Computed values

PBEsol gives the (100) surface of Cd6SSe4Te in C2 (12.9 Å film) a calculated band gap Eg of 1.2 eV.

HISS predicts that Mg2Cd3S5 in R-3m has a calculated band gap Eg of 2.5 eV.

PBEsol predicts that the (0001) surface of corundum-type In2O3 in R-3c (7.3 Å film) has a calculated band gap Eg of 1.6 eV. When bulk In2O3 (corundum (α), R-3c) is measured, the optical gap is 3.7 eV.

r2SCAN gives Bi₄AlGa₃O₁₂ in P2, no. 3 a calculated band gap Eg of 2.5 eV.

HISS predicts that the ZrNiGe(001) surface in Pnma, no. 62 (3.6 Å film) has a calculated band gap Eg of 0.0 eV.

HSE06 predicts that the (100) surface of Zr4Ru in I4/m (11.7 Å film) has a calculated band gap Eg of 0.0 eV.

HSE06 gives Y4BSeS2 in Cmmm a calculated band gap Eg of 0.0 eV.

BLYP gives the ScRh₂Si₂(100) surface in I4/mmm, no. 139 (7.9 Å film) a calculated band gap Eg of 0.0 eV.